Calculated properties

compound & symmetry & functional & result \\
\hline
OsTe2 & Pa-3 & r2SCAN & mean on-site force constant Φ$_{ii}$ of Os 264 N/m; mean on-site force constant Φ$_{ii}$ of Te 213 N/m \\
BaYCuTe$_{3}$ & Cmcm, No. 63 & r2SCAN+rVV10 & mean on-site force constant Φ$_{ii}$ of Ba 56 N/m; mean on-site force constant Φ$_{ii}$ of Y 100 N/m; mean on-site force constant Φ$_{ii}$ of Cu 43 N/m; mean on-site force constant Φ$_{ii}$ of Te 90 N/m \\
Ca$_{3}$AlP$_{3}$ & Cmce, No. 64 & r2SCAN & mean on-site force constant Φ$_{ii}$ of Ca 72 N/m; mean on-site force constant Φ$_{ii}$ of Al 183 N/m; mean on-site force constant Φ$_{ii}$ of P 116 N/m \\
PbAs$_{2}$O$_{6}$ & P$\bar{3}$1m, No. 162 & r2SCAN & mean on-site force constant Φ$_{ii}$ of Pb 77 N/m; mean on-site force constant Φ$_{ii}$ of As 569 N/m; mean on-site force constant Φ$_{ii}$ of O 262 N/m \\
CsZn2(BO3)Cl2 & R32 & r2SCAN & mean on-site force constant Φ$_{ii}$ of Cs 29 N/m; mean on-site force constant Φ$_{ii}$ of Zn 179 N/m; mean on-site force constant Φ$_{ii}$ of B 628 N/m; mean on-site force constant Φ$_{ii}$ of O 351 N/m; mean on-site force constant Φ$_{ii}$ of Cl 56 N/m \\
KF (potassium fluoride) & Pm$\bar{3}$m, No. 221 & r2SCAN & mean on-site force constant Φ$_{ii}$ of K 51 N/m; mean on-site force constant Φ$_{ii}$ of F 43 N/m \\
CoAuF6 & P-1 & r2SCAN+U+rVV10 & mean on-site force constant Φ$_{ii}$ of Co 360 N/m; mean on-site force constant Φ$_{ii}$ of Au 543 N/m; mean on-site force constant Φ$_{ii}$ of F 154 N/m \\
Sm$_{2}$ThS$_{5}$ & Pnma, No. 62 & r2SCAN & mean on-site force constant Φ$_{ii}$ of Sm 103 N/m; mean on-site force constant Φ$_{ii}$ of Th 206 N/m; mean on-site force constant Φ$_{ii}$ of S 107 N/m \\